Simulation summary

| crystal | symmetry | system | method | calculated band gap [eV] |
|---|---|---|---|---|
| Ga7InTe2Se6 | P3m1 | external pressure of 6 GPa | HSE06+D3(BJ) | 0.37 |
| MgCu2TiS4 | I-4 | - | HSEsol | 2.06 |
| C8H8I4 | P2_1/c | under uniaxial strain of +1% in the [010] direction | r2SCAN+D3(BJ) | 2.63 |
| CaGa4O7 | C2/c | +1.5% shear strain between [100] and [010] | PBEsol | 2.67 |
| C4H3OsO4P | Cc | on the lattice of C4H3FeO4P | HSE06+D3 | 4.14 |
| CaAuSb | P63mc | +2.4% biaxial strain in the (10-10) plane | r2SCAN-L | 0.00 |
| GaLiK2F6 | Fm-3m | external pressure of 10 GPa | PBEsol+D3(BJ) | 7.05 |
| Pb4Mg3S3Se4 | R3m | - | r²SCAN | 0.57 |